DFT results

When BiMnS2Cl [Pnma] (at 300 K) is calculated with r2SCAN, the frequency below which heat is carried (50%) is 32 cm-1 and the frequency below which heat is carried (90%) is 115 cm-1.